Calculated properties

SrRh2Ge4 [C2/m] was studied in r2SCAN meta-GGA, where its magnetic moment per atom equals 0.0 Bohr magnetons per atom. Within r2SCAN+U, NiTeO4 [P21212, #18] is found to have a volume per atom of 11 Å³ per atom. V3SrSb4(001) [Fmmm, #69] was studied in DFT (PBEsol), where its surface energy per unit area equals 0.3 J/m2. MoZr2GaN5 [C2/m, #12] was studied in r2SCAN meta-GGA, where its volume per atom equals 12 Å³ per atom.